DFT results

When an antimony-on-sulfur substitution (next to 3 Cr and 1 Cu) in CuAlCr4S8 in I-4m2 (on 1 of 16 sublattice sites) is calculated with RPBE (remark: doubtful: it includes the strain energy of another functional's geometry), the substitution energy E_sub is 2.52 eV.

We ran MACE-MPA-0 (machine-learned potential) on a manganese-on-zirconium substitution in ZrTiCoSi2 in I-4m2 (on 1 of 5 sublattice sites) and found that its substitution energy E_sub is 2.81 eV.

When Al substituting for Ge in GeSi3 in C2/m (1 in 8) is calculated with DFT-PBE (remark: doubtful: it includes the strain energy of another functional's geometry), the substitution energy E_sub is 0.72 eV.

We ran PET-OMat-S (machine-learned potential) on an arsenic-on-selenium substitution (next to 3 Ti) in TiMoS2Se2 in P3m1 (on 1 of 8 sublattice sites) (remark: doubtful: it includes the strain energy of another functional's geometry) and found that its substitution energy E_sub is 1.70 eV.

When a germanium-on-antimony substitution in Bi3SbSeTe5 in P1 (on 1 of 4 sublattice sites) is calculated with rVV10, the substitution energy E_sub is 0.36 eV.

When an arsenic-on-sulfur substitution (site 2 of 3) in NbWS3Se in P3m1 (on 1 of 12 sublattice sites) is calculated with PBE+D3(BJ), the substitution energy E_sub is 2.06 eV.

We ran DFT-PBEsol on a magnesium-on-antimony substitution (site 1 of 3) in BiSb3Se6 in Cm (on 1 of 9 sublattice sites) (remark: doubtful: it includes the strain energy of another functional's geometry) and found that its substitution energy E_sub is -1.57 eV.

When Si substituting for Ga in GaSb in R3m (under -1.5% of biaxial strain in the (111) plane, 1 in 16) is calculated with DFT (LDA) (remark: doubtful: it includes the strain energy of another functional's geometry), the substitution energy E_sub is 1.32 eV.

When a barium-on-calcium substitution in calcium hydride fluoride in F-43m (on 1 of 8 sublattice sites) is calculated with SevenNet-l3i5+D3(BJ) (machine-learned potential), the substitution energy E_sub is 0.58 eV.

We ran DFT (LDA) on lead at a substitutional site (site 1 of 4) in indium in I-43m (on 1 of 29 sublattice sites) (remark: doubtful: it includes the strain energy of another functional's geometry) and found that its substitution energy E_sub is -0.03 eV.

When a germanium-on-nitrogen substitution (site 2 of 5) in Ga6N5P in P3m1 (on 1 of 15 sublattice sites) is calculated with revTPSS (remark: doubtful: it includes the strain energy of another functional's geometry), the substitution energy E_sub is 3.33 eV.

When an antimony-on-cadmium substitution in ordered Cd0.25Zn0.75Se in P-43m (on 1 of 4 sublattice sites) is calculated with r²SCAN+SOC (remark: doubtful: it includes the strain energy of another functional's geometry), the substitution energy E_sub is 3.66 eV.

We ran DFT-PBE on a germanium-on-antimony substitution in famatinite-type Cu3SbSe4 (on 1 of 4 sublattice sites) and found that its substitution energy E_sub is -0.58 eV.

When a germanium-on-arsenic substitution in ordered AlP0.5As0.5 in R3m (in-plane biaxial strain of +1.2%, (0001) orientation (pseudocubic {111}), 1-in-7 substitution) is calculated with DFT (LDA) (remark: doubtful: it includes the strain energy of another functional's geometry), the substitution energy E_sub is 2.09 eV.

We ran DFT-PBEsol on La substituting for Ba in Ba3N in P63/mcm (1 in 18) and found that its substitution energy E_sub is -0.38 eV.

We ran DFT-PBEsol on a selenium-on-sulfur substitution in silver copper sulfide in Pnma (on 1 of 8 sublattice sites) and found that its substitution energy E_sub is 0.23 eV.

We ran DFT-r2SCAN on a lead-on-indium substitution (site 1 of 2) in InGa2N3 in Cm (on 1 of 4 sublattice sites) (remark: doubtful: it includes the strain energy of another functional's geometry) and found that its substitution energy E_sub is 2.61 eV.

We ran SevenNet-0 (machine-learned potential) on a germanium-on-aluminum substitution in AlB3N4 in Pm (on 1 of 4 sublattice sites) (remark: doubtful: it includes the strain energy of another functional's geometry) and found that its substitution energy E_sub is 2.94 eV.

We ran PET-MAD-S 1.6 (machine-learned potential) on a bismuth-on-germanium substitution (site 1 of 2) in SnGe2Sb2Te6 in Cm (on 1 of 6 sublattice sites) (remark: doubtful: it includes the strain energy of another functional's geometry) and found that its substitution energy E_sub is -0.16 eV.

When an antimony-on-tin substitution in cubic antiperovskite Sr3SnO (on 1 of 7 sublattice sites) is calculated with DFT (LDA) (remark: doubtful: it includes the strain energy of another functional's geometry), the substitution energy E_sub is -0.40 eV.

When a cadmium-on-zinc substitution in Ta2ZnS4 in P-3m1 (on 1 of 4 sublattice sites) is calculated with vdW-DF (remark: doubtful: it includes the strain energy of another functional's geometry), the substitution energy E_sub is 0.57 eV.

When a bismuth-on-sulfur substitution (site 1 of 2) in mercuric sulfide in P63mc (+0.75% biaxial strain in the (0001) plane, 1/16 doping) is calculated with MS2 (remark: doubtful: it includes the strain energy of another functional's geometry), the substitution energy E_sub is 1.49 eV.

We ran MACE-MPA-0 (machine-learned potential) on a nickel-on-lithium substitution in AgLiTcCl6 in R3 (on 1 of 4 sublattice sites) and found that its substitution energy E_sub is 2.90 eV.

We ran DFT-PBEsol on an aluminum-on-silicon substitution in Mg2GeSiN4 in P21 (on 1 of 4 sublattice sites) and found that its substitution energy E_sub is 2.32 eV.